KBa₂Ta₃O₉ (P3̄m1); MACE-MPA-0 (machine-learned potential); elastic tensor component C44: 97.52 GPa; Poisson's ratio from the Hill-averaged bulk and shear moduli: 0.283; longitudinal sound speed in the polycrystalline material: 5.900 km/s; polycrystalline transverse sound velocity: 3.243 km/s; ΘD (elastic): 448.8 K
Ti3Si3N8 (P-6); PET-OMAD-S+D3(BJ) (machine-learned potential); elastic tensor component C44: 44.02 GPa; Poisson's ratio from the Hill-averaged bulk and shear moduli: 0.377; longitudinal sound speed in the polycrystalline material: 8.401 km/s; polycrystalline transverse sound velocity: 3.733 km/s; ΘD (elastic): 550.1 K
NiCuAl₃ (P3̄m1); SevenNet-l3i5 (machine-learned potential); elastic tensor component C44: 41.57 GPa; Poisson's ratio from the Hill-averaged bulk and shear moduli: 0.332; longitudinal sound speed in the polycrystalline material: 6.440 km/s; polycrystalline transverse sound velocity: 3.231 km/s; ΘD (elastic): 444.0 K
Al6NAs5 (P3m1); GFN1-xTB (tight binding) (remark: doubtful: the cell is unstable against strain in DFT); elastic tensor component C44: 20.25 GPa
In₅PAs₃Sb (R3m); SevenNet-l3i5 (machine-learned potential); elastic tensor component C44: 18.21 GPa; Poisson's ratio from the Hill-averaged bulk and shear moduli: 0.303; empirical-model Hv: 3.077 GPa; longitudinal sound speed in the polycrystalline material: 3.723 km/s; polycrystalline transverse sound velocity: 1.979 km/s; ΘD (elastic): 211.0 K
ordered Hf₀.₅Ti₀.₅N (R3m); PET-OMAD-S (machine-learned potential); elastic tensor component C44: 66.09 GPa; Poisson's ratio from the Hill-averaged bulk and shear moduli: 0.331; longitudinal sound speed in the polycrystalline material: 6.029 km/s; polycrystalline transverse sound velocity: 3.028 km/s; ΘD (elastic): 429.1 K
CuHf (Pm3̄m); GGA-PBEsol; elastic tensor component C44: 46.58 GPa; largest atomic spin magnetic moment: 0.169 μ_B; Poisson's ratio from the Hill-averaged bulk and shear moduli: 0.405; longitudinal sound speed in the polycrystalline material: 3.778 km/s; polycrystalline transverse sound velocity: 1.509 km/s; ΘD (elastic): 200.7 K
YLuP₄C₄ (P4/m); PET-MAD-S 1.6 (machine-learned potential); elastic tensor component C44: 31.51 GPa; Poisson's ratio from the Hill-averaged bulk and shear moduli: 0.292; longitudinal sound speed in the polycrystalline material: 4.982 km/s; polycrystalline transverse sound velocity: 2.701 km/s; ΘD (elastic): 357.6 K
WTeO₆ (P4/mmm); MACE-MPA-0 (machine-learned potential); elastic tensor component C44: 65.54 GPa; Poisson's ratio from the Hill-averaged bulk and shear moduli: 0.228; longitudinal sound speed in the polycrystalline material: 7.277 km/s; polycrystalline transverse sound velocity: 4.320 km/s; ΘD (elastic): 588.0 K
TiSi4C5 (R3m); PET-MAD-S 1.6+D3(BJ) (machine-learned potential); elastic tensor component C44: 94.60 GPa; Poisson's ratio from the Hill-averaged bulk and shear moduli: 0.223; longitudinal sound speed in the polycrystalline material: 10.62 km/s; polycrystalline transverse sound velocity: 6.343 km/s; ΘD (elastic): 946.8 K
HfN (Fm-3m), on the lattice of TiN; GGA-PBEsol; elastic tensor component C44: 143.8 GPa; Poisson's ratio from the Hill-averaged bulk and shear moduli: 0.315; longitudinal sound speed in the polycrystalline material: 7.715 km/s; polycrystalline transverse sound velocity: 4.007 km/s; ΘD (elastic): 634.1 K [experimental value: unstrained HfN (B1, Fm-3m): Debye temperature 421 K (calorimetric, computed per mole of metal atoms only, low-temperature specific heat); unstrained HfN (cubic, Fm-3m): Poisson's ratio 0.25]
ordered HgS₀.₅Se₀.₅ (P6₃mc); GGA-PBEsol (remark: doubtful); elastic tensor component C44: 12.26 GPa; Poisson's ratio from the Hill-averaged bulk and shear moduli: 0.386; longitudinal sound speed in the polycrystalline material: 3.059 km/s; polycrystalline transverse sound velocity: 1.317 km/s; ΘD (elastic): 147.1 K